Computed values

| crystal | symmetry | theory | remark | average electron effective mass [m₀] |
|---|---|---|---|---|
| Y2H2SeS3 | Pm, no. 6 | r²SCAN+D3(BJ) | - | 1.09 |
| SrMg2As2O8 | R-3, no. 148 | AM05 | - | 0.42 |
| Pb2CdSn3Se6 | C2/m, no. 12 | HSE06 | doubtful | 0.17 |
| Ba3Mg3AsN2H3 | R3 | LAK | - | 0.54 |